Simulation summary

Task: estimate the r²SCAN+rVV10 result for the reaction Si-N + HF → Si-F + H-N of one molecule with one Si-N bond in a-Si2N2O (at the product geometry, for one 1.75 Å bond chosen as representative, which had 4 N around the attacked Si and 3 Si around the leaving N, at 109° and 121° to the bond) (remark: a learned potential made the glass; the attacked bond doesn't fully break).
Answer: partial charge of the attacked silicon from Bader analysis 3.14 e, net atomic charge of the leaving N from Bader analysis -1.97 e, AIM charge on the fluorine atom from the reactant molecule -0.88 e and Bader effective charge of the H atom that undergoes transfer 0.46 e

Q: What does HSE06 + Boltzmann transport with a constant mean free path give for the Li-Ag-Sn compound Li2AgSn in Fm-3m (structure optimized with r2SCAN) (remark: not checked against measurements; the lattice has imaginary phonons at 295 K in one or more functionals)?
A: The transverse Lorentz-force magnetoresistance Δρ/ρ (mean over three axes, B × MFP = 100 T nm) is 0.62 %, the transverse Lorentz-force magnetoresistance Δρ/ρ (mean over three axes, B × MFP = 1000 T nm) is 28 %, the three-axis-averaged longitudinal orbital magnetoresistance at Bλ = 100 T·nm is 0.31 % and the three-axis-averaged longitudinal orbital magnetoresistance at Bλ = 1000 T·nm is 13 %.

Q: What does r²SCAN give for amorphous Ta36Si14N50 with one Ta atom replaced by V (averaged over the different sites) (remark: a learned potential made the glass)?
A: The QTAIM charge of V is 1.42 e, the Bader volume of V is 9.0 Å^3, the atomic magnetic moment of V is 1.60 μB and the shortest V–X distance (X = any atom) is 2.01 Å.

Q: What does HSE06 on r²SCAN geometries give for an O atom (neighbours Ga at 1.81 Å (which has 3 O), Zn at 2.06 Å (4 O), In at 2.19 Å (5 O); 2.81 Å from the defect) at an O vacancy (charge +1; the missing O was bonded to 1 In, 1 Ga and 2 Zn; nearest metals Ga at 1.8 Å, Zn at 2.1 Å, Zn at 2.1 Å, In at 2.7 Å and In at 3.2 Å) in amorphous InGaZnO4 (remark: a learned potential made the glass; this form is never the stable one in HSE06)?
A: The s-orbital spin population in the atom's PAW sphere is 0.007 electrons and the p-orbital spin population in the atom's PAW sphere is 0.078 electrons.

Task: estimate the PBEsol result for the Cl adatom on the (0001) surface of Ru in P63/mmc (B ledge (close-packed, triangular-microfacet riser) in an alternating A/B step train on the (01-19) vicinal plane, not reconstructed, 10.5 Å mean terrace width, one Cl for each 8.1 Å of ledge) (remark: not checked against measurements).
Answer: step binding energy (most stable step site vs. most stable terrace site, positive if the step is favored) 0.24 eV, shift in step-edge energy per unit length for terrace-to-step transfer of chlorine -30 meV/Å, log10 of the step-to-terrace site occupancy ratio (most stable site of each, dilute Boltzmann estimate at 25 °C) 4.1, log10 of the step-to-terrace site occupancy ratio (most stable site of each, dilute Boltzmann estimate at 200 °C) 2.6 and log10 of the step-to-terrace site occupancy ratio (most stable site of each, dilute Boltzmann estimate at 400 °C) 1.8

Task: estimate the ωB97M-V/SMD//B3LYP-D4 result for the aqueous cleavage of the Si-O bond of SiF3-OB(OH)3⁻ (a cluster model of borosilicate glass) by F⁻ (3 added explicit waters, c(etchant) = 1 mol/L, along the associative path) (remark: this method missed its lab check; continuum solvation is poor at so high a charge).
Answer: contribution of the gas-phase electronic energy to Δ‡G at T = 25 °C 93.3 kJ mol⁻¹, implicit solvation term in ΔG‡ (25 °C) -43.2 kJ mol⁻¹, ZPE contribution to ΔG‡ at 25 °C -9.4 kJ mol⁻¹, thermal enthalpy component of the free energy barrier at 25 °C -6.8 kJ mol⁻¹ and −TΔS contribution to ΔG‡ at 25 °C 15.7 kJ mol⁻¹

Q: What does DD-PBE0 on HSE06 geometries give for a C-for-O substitution paired with a Si-for-Hf substitution (C(O)–Si(Hf)) in monoclinic HfO2 in P21/c (charge +1, spin 1/2, on the O site with 4 Hf at a mean 2.20 Å, about C1 symmetry, nucleus: O with 3 Hf at 2.01 to 2.13 Å, 3.13 Å from the atom with the most spin) (remark: this charge is never the stable one)?
A: The ¹⁷O isotropic hyperfine coupling constant is -3.47 MHz, the oxygen-17 anisotropic hyperfine constant b, defined by A∥ = a + 2b is -1.93 MHz, the ¹⁷O CQ is 0.62 MHz and the integrated spin magnetization in the atom's Voronoi volume is 0.014 electrons.

Task: estimate the B3LYP-D4/C-PCM with no outer waters result for [Ti(C6H11NO4)(OH)2]⁰(aq) (distorted octahedral, singlet, ligand bound by 1 alcohol O, 1 alcohol OH, 1 amine N and 1 carboxyl O, protonated at coordinated alcohol O; ligand, in any protonation state: bicinate).
Answer: bond length from Ti to the ligand's alcohol O 1.838 Å, bond distance between the titanium centre and the carboxyl O donor atom 2.009 Å, bond length from Ti to the ligand's alcohol OH 2.267 Å, r(Ti–N_amine) 2.309 Å, min. bond length (Ti-OH) 1.846 Å and longest Ti–OH bond length 1.853 Å

Q: What does r²SCAN give for rock salt Al0.75Sc0.25N with Ge on 18.8% of the cation sites and compensating vacancies on 6.25% of the cation sites (stress-free, one quasi-random Al24Sc12Ge9N48 cell) (remark: the same calculation in r2SCAN+rVV10 missed its lab check)?
A: The ΔE relative to wurtzite is 240.0 meV per formula unit.

Q: What does HSE06 on r²SCAN geometries give for an O atom (bonded to 4 In at 2.09 to 2.33 Å) in amorphous In2O3 (defect-free, quenched sample 1) (remark: such values missed their lab check; a learned potential made the glass)?
A: The C_Q (e²qQ/h) of ¹⁷O is 1.29 MHz.

Task: estimate the HSE06 result for an indium–phosphorus divacancy (Va(In)–Va(P)) in zinc-blende InP (charge -1, spin 1/2, about C3v symmetry, nucleus: P with 4 In at 2.53 to 2.61 Å, 2.53 Å from the atom with the most spin, mean of 6 alike) (remark: this charge is never the stable one; the isotropic part lacks core polarization).
Answer: smallest-magnitude principal value of the ³¹P hyperfine tensor 6.63 MHz, intermediate-magnitude principal value of the ³¹P hyperfine tensor 7.76 MHz and largest-magnitude principal value of the ³¹P hyperfine tensor 24.0 MHz

Q: What does ωB97X-D3(BJ) give for gaseous Mo(cod)(CO)4⁺ (doublet, cation of: tetracarbonyl(1,5-cyclooctadiene)molybdenum)?
A: The lowest spin population on any one carbonyl ligand from Hirshfeld analysis is 0.00 and the highest Hirshfeld spin population among the CO ligands is 0.12.

Q: What does HSE06-D3(BJ)//r²SCAN+rVV10 with a ωB97M-V cluster correction give for the etch step (*Si)3Si• + CF3I(g) → (*Si)3SiI + CF3(g) (the dangling bond taking I from CF3I) on Si(111):F with one F per top Si (surface area of 1.15 nm² per cell) (remark: not checked against measurements)?
A: The reactant adsorption energy before reaction (negative means binding) is -0.38 eV, the E_rxn, isolated reactants to isolated products is -0.66 eV, the reaction energy before product desorption, relative to the separated reactants is -0.77 eV and the desorption energy (E_des) of the gas-phase product is 0.12 eV.

Task: estimate the rev-vdW-DF2 result for adsorbed C6H6 on Mo(111).
Answer: zero-point energy change on adsorption (ΔZPE) -0.14 eV, net atoms-in-molecules (AIM) charge of the adsorbate -1.13 e, work function change upon adsorption at one adsorbate per 1.2 nm² -0.43 eV and maximum harmonic vibrational wavenumber of the adsorbate 3011 cm⁻¹

Task: estimate the RPBE on r²SCAN geometries result for Zn replacing Au at the peak of the γ-surface path for a 1/6[11-2] displacement on (111) in Au in Fm-3m (remark: not checked against measurements).
Answer: segregation energy at the site closest to the fault plane (negative = bound) 0.002 eV and E_seg at the most stable site near the fault, negative for binding -0.006 eV

Q: What does r²SCAN+rVV10 give for layered hexagonal (held flat) AlN with Mg on 12.5% of the cation sites and Mo on 4.17% of the cation sites (stress-free, one quasi-random Al40Mg6Mo2N48 cell) (remark: not checked against measurements)?
A: The unit-cell parameter a is 3.327 Å and the c-axis lattice constant is 4.199 Å.

Task: estimate the LDA result for bilayer SnSe2 in antiparallel alignment as it slides from the AbC AcB to the AbC BaC configuration (8 GPa pressure applied perpendicular to the layers, first letter is the lowest site, anion sites in capitals) (remark: the same calculation in r2SCAN+rVV10 missed its lab check).
Answer: shear domain wall width (Frenkel-Kontorova model) 1.53 nm

Task: estimate the transition-state theory on rev-vdW-DF2//r²SCAN+rVV10 result for the reaction [C2H3O2]* + HfCpCl3 → Cl* + [C2H3O2]Hf(C5H5)Cl2 (HfCpCl3 = trichloro(cyclopentadienyl)hafnium) at a full inhibitor layer of acetic acid (bound by AcOH + NH2* → C2H3O2* + NH3; 4.3 per nm²) on non-crystalline Si3N4 with 4.3 surface NH2 and 4.3 surface NH per square nanometer (lateral cell area 1.16 nm², under 10 Pa of gas) (remark: not checked against measurements; from a constrained structure, not a true saddle; its edge-sharing tetrahedra may be unusually reactive; one patch of a glass that a learned potential made; the slab has a lower form; the true top may be higher; with estimated vibrations).
Answer: log10 of the net rate per site in s⁻¹ at 150 °C, for this reaction in the absence of competing ones -10.0, log10 of the net rate per site in s⁻¹ at 250 °C, for this reaction in the absence of competing ones -8.8 and log10 of the net rate per site in s⁻¹ at 350 °C, for this reaction in the absence of competing ones -7.9

Q: What does r²SCAN give for an O atom (bonded to 1 In and 2 Zn; 2.63 Å from the defect) at an O vacancy (charge +2; the missing O was bonded to 1 In and 3 Zn; nearest metals In at 2.0 Å, Zn at 2.4 Å, Zn at 2.4 Å, Zn at 2.5 Å and Zn at 3.1 Å) in amorphous InGaZnO_x (In/Ga/Zn molar ratio 1/1/4) (remark: not checked against measurements; a learned potential made the glass; without the cell's charged background, about 0.2 eV higher per unit of positive charge; with the core hole its sign may differ)?
A: The initial-state O 1s binding energy relative to the average for oxygen in the defect-free film is -0.28 eV and the O 1s BE shift (initial state only, same atom, defective minus pristine) is 0.36 eV.

Q: What does HISS give for an O vacancy near the interface of amorphous Al2O3 on bixbyite In2O3(001) (5.2 Å into the amorphous Al2O3 from interface 1, total charge +1, reaction: H in the O vacancy → the vacancy + H on a nearby anion) (remark: one path at one site in one model; may include a change elsewhere in the stack; not checked against measurements)?
A: The ΔE‡ (forward) is 2.60 eV.

Task: estimate the r²SCAN+rVV10 result for the (011) surface of non-polar orthorhombic (Pbcn) ZrO2 (with water at a chemical potential of -1.0 eV from a free molecule's energy at 0 K, lowest termination found) (remark: this method missed its lab check; the Pbcn crystal isn't quite a minimum).
Answer: surface energy 1.11 J/m²

Task: estimate the r²SCAN+rVV10 result for NO adsorbed on a bare NiAl(110) slab (intact molecule, surface coverage 1.08 nm^-2).
Answer: surface distortion energy 0.68 eV, ΔE_def of the adsorbate 2.17 eV, adsorbate-slab interaction energy, excluding deformation energies -4.90 eV, E_ads,nl (nonlocal dispersion part of the adsorption energy) -0.18 eV, ΔE_ZPE on adsorption 0.04 eV and maximum harmonic frequency of the adsorbate 874 cm⁻¹

Task: estimate the r²SCAN ΔSCF on r²SCAN+rVV10 geometries result for a surface Mg atom (bonded to 5 O, and to C of the adsorbate; level with the adsorbate-free surface's top heavy atom) beside intact adsorbed AlMe3 on bare MgO(100) surface (0.71 nm⁻² coverage) (remark: its lab check passed, but had no case like this; its calibration, in a metal, may not carry over).
Answer: EB(Mg 2p3/2) (adsorbate-free surface E_vac = 0, calibrated to one experimental line) 53.82 eV

Q: What does r²SCAN give for the O-site N dopant in amorphous InGaZnO (In/Ga/Zn = 2/1/1) (on a fourfold-coordinated O site with Zn (1.91, 1.95 Å) and In (2.18, 2.28 Å) neighbors in the defect-free host) (remark: a learned potential made the glass; not checked against measurements, and a related check on crystals missed; the RPA puts such levels lower in energy; one site in one model)?
A: The (+/-) charge transition level below the CBM is 0.71 eV.

Task: estimate the r²SCAN result for a Co-for-Sc substitution (Co(Sc)) in ordered Sc0.125Al0.875N in Cm (alloy with an ordered atomic arrangement).
Answer: nearest-neighbour Co–N distance, charge state 0 1.93 Å and cobalt displacement from the lattice site in the 0 charge state 0.05 Å

Task: estimate the PBEsol result for wurtzite Al0.75Sc0.25N with Hf on 6.25% of the cation sites and compensating vacancies on 2.08% of the cation sites ((0001) film at -1% biaxial strain, one quasi-random Al32Sc12Hf3N48 cell) (remark: the same calculation in r2SCAN+rVV10 missed its lab check).
Answer: electromechanical coupling coefficient k_t² 20.4 %

Q: What does LDA give for Hf0.5Zr0.5O2 with the monoclinic P21/c structure and dual cation substitution by Gd (6.25%) and Ta (6.25%) (σ = 0, single SQS configuration, Hf14Zr14Gd2Ta2O64)?
A: The tr(ε^S)/3 (static, relative) is 19.0, the lowest principal clamped static permittivity ε^S is 15.4, the intermediate principal component of the static permittivity tensor (clamped) is 19.9 and the highest principal static k value at fixed strain is 21.8.

Q: What does harmonic transition-state theory on RPBE//rev-vdW-DF2 give for the reaction ring-C6* → chain-C6* on Al-terminated θ-CuAl2(001) (chain-C6: a chain of bare carbon atoms, ring-C6: a ring of bare carbon atoms) (remark: the surface itself rearranges)?
A: The log10 of the forward rate coefficient in s⁻¹ at 200 °C is 1.2, the log10 of the forward rate coefficient in s⁻¹ at 300 °C is 3.4 and the log10 of the forward rate coefficient in s⁻¹ at 400 °C is 5.0.

Q: What does ωB97M-V//ωB97X-D3(BJ) give for the gas-phase dissociative ionization e⁻ + SnMeBr3 → SnBr3 + CH3⁺ + 2 e⁻ (remark: not checked against measurements)?
A: The 0 K thermochemical threshold energy is 12.53 eV.

Task: estimate the r²SCAN+rVV10 result for polar orthorhombic (Pca21) Hf0.5Zr0.5O2 with Y on 6.25% of the cation sites and compensating vacancies on 1.56% of the O sites ((001) film at -2% biaxial strain, one quasi-random Hf15Zr15Y2O63 cell, lowest unconstrained path found for polarization reversal in 32 formula units).
Answer: volume per cation site at the transition state 33.09 Å^3 and theoretical band-gap energy (at the transition state) 4.02 eV

Task: estimate the RPBE result for interstitial B at the Σ7 (321)[-111] symmetric tilt grain boundary in CsCl-type RuAl (solute concentration at the boundary of 1 atom/1.00 nm²) (remark: not checked against measurements).
Answer: Rice-Wang embrittlement energy per solute atom, signed negative for embrittlers and positive for cohesion enhancers, solute at its lowest-energy site on either fracture surface -0.27 eV

Task: estimate the r²SCAN+rVV10 result for polar orthorhombic (Pca2_1) HfO2, La on 3.12% of cation sites, Gd on 3.12% of cation sites, compensating O vacancies on 1.56% of O sites (σ = 0, single SQS configuration, Hf30LaGdO63).
Answer: La effective coordination number 6.3, average bond length of La 2.399 Å, Hf effective coordination number 6.7, average bond length of Hf 2.129 Å, Gd effective coordination number 6.8 and average bond length of Gd 2.291 Å